Simulation summary

formula	symmetry	system	functional	result
FePtPdNi5	P4/mmm	neutral Pt vacancy, 32-atom cell, from the pure elements	r²SCAN	formation energy 1.43 eV
Sr4AsP3F4	Cm	-	r²SCAN	formation energy -2.57 eV per atom